DFT results

- Mg2La2Ag2Si3Ge (space group C2): vdW-DF2 calculated band-gap energy 0.00 eV
- ordered Sr<sub>1.75</sub>Ca<sub>0.25</sub>As (space group R3m, no. 160): PET-MAD-S 1.6 (machine-learned potential) (remark: without LO-TO splitting) ω<sub>max</sub>(Γ) 182 cm⁻¹